First-principles data

With optB88-vdW//r2SCAN+rVV10, we obtain for the reaction [C2H5O]* + MoCl5 → Cl* + [C2H5O]MoCl4 at a full inhibitor layer of ethanol (bound by EtOH + OH* → C2H5O* + H2O; 5.9 per nm²), less one molecule per cell, on amorphous HfO2 with 6.7 OH per nm² (1.19 nm² cell) (remark: not checked against measurements; a structure isn't fully relaxed; from a constrained structure, not a true saddle; one patch of a glass that a learned potential made; the top may be a constrained point on the way into the layer) a transition-state energy (relative to the separated reactants) of -0.34 eV.
With r2SCAN+rVV10, we obtain for initially bare Al(110), after adsorbing 13.3 H per nm² (0.90 nm² cell) (remark: a rebuilt layer, which a real surface needn't reach; from a provisional projection) a mean H-Al ICOHP (added H bonded to 2 Al) of -3.08 eV and a mean H-Al bond order ICOBI (added H bonded to 2 Al) of 0.41.
Calculations on Heusler MgNi2In with RPBE (remark: not checked against measurements) yield a ballistic conductance per area (across the (001) plane) of 0.931 ×10¹⁵ S/m², a ballistic conductance per area (across the (110) plane) of 0.946 ×10¹⁵ S/m², a ballistic conductance per area (across the (111) plane) of 0.983 ×10¹⁵ S/m² and a ballistic conductance per area (mean over all planes) of 0.951 ×10¹⁵ S/m².
Calculations on a F-on-O substitution paired with an O monovacancy in B1 magnesium oxide (charge +1, atom: Mg with 4 O at 2.02 to 2.09 Å and 1 F at 2.25 Å, 2.1 Å from the defect) with PBEsol ΔSCF on r2SCAN geometries (remark: such values missed their lab check, which had only other elements; the frozen core may make Mg's shifts 10 to 20% too large) yield a core-level Mg 2p binding-energy shift (relative to the perfect crystal) of 0.32 eV.
Calculations on an O atom (bonded to 1 In and 2 Zn; to 1 In and 3 Zn without the defect; 3.51 Å from the defect) at interstitial H (charge +1; as a hydroxyl; nearest metals Zn at 2.5 Å, In at 2.6 Å, Ga at 2.7 Å, In at 2.8 Å and Zn at 2.9 Å) in amorphous 1:1:4 indium-gallium-zinc oxide with LAK on r2SCAN geometries (remark: such values missed their lab check; a learned potential made the glass) yield a quadrupole coupling C_Q of ¹⁷O of 3.15 MHz.
With r2SCAN, we obtain for a C-on-Si substitution paired with an O self-interstitial in α-quartz silica (charge 0, C1 symmetry, local vibrational mode: the 4th highest of 5, in a phonon gap) a share of the mode's kinetic energy (on an O 1.38 Å from the defect's C, the higher in share of 2 such) of 0.27, a share of the mode's kinetic energy (on the defect's C) of 0.19, a share of the mode's kinetic energy (on an O 1.38 Å from the defect's C, the lower in share of 2 such) of 0.18, a share of the mode's kinetic energy (on a nearby Si, the higher in share of 2 such) of 0.13, a share of the mode's kinetic energy (on a nearby Si, the lower in share of 2 such) of 0.12 and a share of the mode's kinetic energy (on the defect's O) of 0.03.
With ωB97M(2)//PBE0-D3(BJ), we obtain for gaseous NiCl2(PMe3)2 (remark: a ground state's spin is unsure) an energy of the triplet relative to the singlet of 88.7 kJ/mol.
With optB88-vdW//rev-vdW-DF2, we obtain for the reaction iPr-dad* → CH3CH(CH2)NCHCHNCH(CH3)CH3* + H* on Ni-terminated δ-Ni2Si(100) (axes b < a < c) (iPr-dad: 1,4-diisopropyl-1,4-diazabutadiene) (remark: not checked against measurements) a reaction energy (each species adsorbed separately) of 0.74 eV.
With optB88-vdW//rev-vdW-DF2, we obtain for the H-transfer step NH3(ad) + hfac(ad) → NH2(ad) + hfacH(ad) on the (211) facet of Rh (Hhfac: hexafluoroacetylacetone (enol), hfac: hexafluoroacetylacetonate) (remark: not checked against measurements) a reaction energy (each species adsorbed separately) of -0.20 eV.
With RPBE, we obtain for a single Mo adatom on one layer of pseudomorphic Pt on W(110) (remark: the same calculation in r2SCAN+rVV10 missed its lab check on metal adatoms; functionals disagree on its spin; the added element's arrangement is assumed) an adsorption energy from the free atom (negative if bound) of -2.984 eV.
With optB88-vdW//rev-vdW-DF2, we obtain for the reaction Al(CH3)F2* → AlF2* + CH3* on Mo(110) (remark: the same calculation in rev-vdW-DF2 missed its lab check; no saddle, as the path falls straight to the products) an energy of the proposed path's top above the adsorbed reactant of 0.16 eV and an energy of the proposed path's top relative to the gas-phase reactant of -1.69 eV.
Calculations on an In atom (bonded to 5 O at 2.10 to 2.15 Å) in amorphous In-Ga-Zn oxide (In:Ga:Zn = 2:1:2) (defect-free, quenched sample 3) with r2SCAN with semicore states (remark: such values missed their lab check, which had only other elements; a learned potential made the glass) yield a quadrupole coupling C_Q of ¹¹⁵In of 230 MHz.
With harmonic transition-state theory on r2SCAN+rVV10//rev-vdW-DF2, we obtain for RhH* → Rh* + H* dissociation on Si-terminated RhSi(011) (MnP type, axes b < a < c) (remark: the same calculation in rev-vdW-DF2 missed its lab check on barriers) a log10 of the forward rate constant in s⁻¹ (200 °C) of 5.4, a log10 of the forward rate constant in s⁻¹ (300 °C) of 6.7, a log10 of the forward rate constant in s⁻¹ (400 °C) of 7.7 and a log10 of the backward rate constant in s⁻¹ (300 °C, per site at unit coverages) of 8.7.
Calculations on an In atom (with a share of the trapped electrons; neighbours O at 2.15, 2.21, 2.32, 2.44 and 2.62 Å; nearest metal Ga at 2.66 Å; 1.79 Å from the defect) at an O vacancy (charge 0; the missing O was bonded to 3 In and 1 Ga; nearest metals Ga at 1.5 Å, In at 1.8 Å, In at 2.4 Å, In at 3.3 Å and Ga at 3.3 Å) in a-InGaO (In:Ga = 3:1) with HSE06 ΔSCF on r2SCAN geometries (remark: not checked against measurements; a learned potential made the glass) yield a core-level In 3d binding-energy shift (relative to its element's mean in the defect-free film) of -0.14 eV.
With r2SCAN, we obtain for one H sitting in an O vacancy of amorphous Ga-Zn oxide having Ga:Zn = 2:1 (remark: a learned potential made the glass; not checked against measurements; the RPA puts such levels lower in energy; some of its traps are shallow in r2SCAN, and may ionise in a larger cell) a standard deviation over sites of the transition level (+1/-1) of 0.26 eV and a standard deviation over sites of the transition level (+1/-1, after any downhill hop at each charge) of 0.24 eV.
Calculations on heavily tellurium-doped GaN (P63mc, 2.78% of the nitrogen replaced, 1.2×10²¹ dopant atoms/cm³) (neutral dopants arranged periodically, fixed undoped r2SCAN cell, without spin-orbit interaction) with r2SCAN (remark: not checked against measurements) yield a dopant scattering potential for electrons (rms matrix element times cell volume, between states 0.61 Å⁻¹ apart and 1.21 eV from the band edge) of 90 eV Å³.
With DD-PBE0 on HSE06 geometries, we obtain for a Mo interstitial in c-silicon (charge +1, spin 1/2, about C3v symmetry, nucleus: Si with 4 Si at 2.35 to 2.36 Å, 4.52 Å from the atom with the most spin, mean of 3 alike) (remark: sensitive to the k-mesh; the isotropic part lacks core polarization) an isotropic ²⁹Si hyperfine coupling a of -6.01 MHz and an axial ²⁹Si hyperfine coupling b (A∥ = a + 2b) of -0.36 MHz.
With r2SCAN+rVV10//rev-vdW-DF2, we obtain for the reaction N2H4* → 2 NH2* on Ru(0001) precovered with 1.9 (Cp) per nm² (1.59 nm² cell) (remark: not checked against measurements) a reaction energy (each species adsorbed separately) of -2.01 eV.
Calculations on a free-standing (111) slab, 0.61 nm thick, of cubic cobalt disilicide in Fm-3m (atomic layers: 6, termination: Si on Co (both surfaces), as-cut outer layer spacing: 0.77 Å, adsorbate: H (ordered, top surface), coverage: 8.2 atoms/nm², temperature: 300 K, current direction: [1-21]) with r2SCAN (remark: not checked against measurements) yield a ballistic conductance per width of 4.10 G₀/nm, a ballistic conductance per cross-sectional area of 0.518 ×10¹⁵ S/m², a ratio to the bulk's ballistic conductance per area of 0.638, a ratio to the bulk's conductivity (at the same constant relaxation time) of 0.676 and a ratio to the clean film's ballistic conductance (along the same crystal direction) of 0.500.
With ωB97M-V//ωB97X-D3(BJ), we obtain for gaseous Zn(OSiMe3)2 (name: bis(trimethylsiloxo)zinc) a C 2p share of the orbital emptied by vertical ionization of 43 %, a O 2p share of the orbital emptied by vertical ionization of 42 % and a root-mean-square radius of the orbital emptied by vertical ionization of 2.2 Å.
Calculations on a W atom (in F5H5HfN3W; bonded to N and 5 F) of the adsorbed product of the step Hf-N-H* + WF6 → Hf-N-WF5* + HF (earlier: HfCl4 binds at N-H and loses Cl as HCl, then NH3 replaces the grafted group's Cl with NH2, releasing HCl (three times)) on Si3N4(0001) (β phase, NH2: 6.0 nm⁻², NH: 6.0 nm⁻²) (surface concentration Γ = 0.67 nm⁻²) with r2SCAN on r2SCAN+rVV10 geometries (remark: the product may have lower forms) yield a Bader charge of W (ground state) of 3.02 e.
Calculations on the CH3C adsorbate layer on the Si termination of ZrSi2(021) (axis convention c < a < b) (A = 0.92 nm²) with r2SCAN+rVV10//rev-vdW-DF2 (remark: not checked against measurements; lies above a mixture of thinner and denser layers in rev-vdW-DF2) yield a mean formation energy per adsorbate (7.6 per nm², against CH4(g) and H2(g)) of 2.34 eV.
Calculations on gaseous BCl2(OH2) (name: aquadichloroboron) with ωB97M-V without VV10//ωB97X-D3(BJ) (remark: not checked against measurements) yield a mean static electronic polarizability of 8.68 Å³.
Calculations on the aqueous equilibrium [Zn(NH3)2(H2O)4]²⁺ ⇌ [Zn(NH3)2(OH)(H2O)2]⁺ + H2O + H⁺ with LC-ωPBE-D3(BJ)/SMD//B3LYP-D4 with no outer waters and a literature proton hydration energy (remark: the same calculation in ωB97M-V/SMD missed its lab check; the method's mean absolute error on like measurements is 4.1 log units) yield a pKa at 25 °C of 7.0.
With r2SCAN, we obtain for Gd-doped wurtzite GaN with Gd on 8.33% of cation sites ((0001) layer biaxially strained by 0%, one Ga44Gd4N48 quasirandom cell, no configurational averaging) (remark: not checked against measurements) a longitudinal sound speed along c at open circuit of 7.33 km/s.
With HSE06, we obtain for oxygen vacancy in TaN(001)/a-Al2O3/TaN(001) stack with 4.8 extra O atoms per nm² (interface #2, 2.0 Å from the electrode's outermost atomic layer, first shell of 1 Al and 1 Ta, 8.0×10¹³/cm²) (remark: one site in one model; only metastable here; includes a wider rearrangement of the stack; not checked against measurements) a formation energy at the electrode's Fermi level (against O2 molecules) of 5.88 eV, a scavenging energy to move this site's O into the electrode (negative if favourable) (between the electrode's inner atoms) of 5.40 eV and an energy to move this site's O to the nearer interface (negative if favourable) of 3.07 eV.
With r2SCAN on r2SCAN+rVV10 geometries, we obtain for a Cl atom (bonded to Ti and Si of the surface) of reacted Si2Cl6 (split into Cl2Si2 (on Si and Ti), 3 × Cl (on Ti) and Cl (on Si and Ti)) on clean C54-TiSi2(001) slab (surface concentration Γ = 0.64 nm⁻²) (remark: the thin slab distorts; the surface is metastable, as it has a lower form; other products may be lower) a Bader charge of Cl (ground state) of -0.66 e, a Bader charge of Cl (with the core hole, counting its charge) of -0.07 e and an adsorbate's gain of Bader electrons with the core hole (which overstates the charge transfer) of 0.56.
Calculations on the 180° DW on (100) in o-ZrO2 (Pca21) (tetragonal pattern preserved, polar layers shifted by one half of the cell, strained +1% biaxially across the polar axis) with HSE06 on r2SCAN+rVV10 geometries (remark: not checked against measurements; no true barrier, as the top lies below an end in this method) yield a barrier for the whole wall to move one step (with oxygen staying in its cation tetrahedron) of -12.2 mJ/m².
Calculations on the gas-phase reaction SbCl3(NHMe2) → SbCl3 + HNMe2 with ωB97M(2)//PBE0-D3(BJ) (remark: not checked against measurements) yield a bond dissociation enthalpy at 298 K of 58.7 kJ/mol.
Calculations on an O vacancy in amorphous InGaZnO4 of low density (5.53 g/cm³) with r2SCAN (remark: a learned potential made the glass; not checked against measurements; the RPA puts such levels lower in energy) yield a standard deviation over samples of the transition level (+2/0, between each charge's most stable site) of 0.11 eV.
With r2SCAN, we obtain for orthorhombic nickel monosilicide in Pnma a mean Bader charge of Ni of -0.55 e and a mean Bader charge of Si of 0.55 e.
With LAK + Boltzmann transport with a constant mean free path, we obtain for HfOs2 in P63/mmc (r2SCAN structure) (remark: the same calculation in r2SCAN missed its lab check) an apparent carrier density from the size of the mean Hall coefficient at 295 K of 3.62 ×10²² cm⁻³ and a Hall mobility at 295 K per nm of mean free path of 1.11 cm²/(V s).